Simulation summary

formula  space group  method  remark  V/N [Å3/atom]
MnCo7 intermetallic  P4/mmm, #123  DFT-r2SCAN  doubtful  11.1
Rh3Pt intermetallic  I4/mmm, #139  rev-vdW-DF2  -  14.3